{"formula": "ordered Mg0.5Cd0.5Te", "sg": "#115", "case": "+1.5% biaxial strain in the (001) plane", "xc": "r2SCAN", "remark": "without LO-TO splitting", "ω_max(Γ) [cm-1]": 249}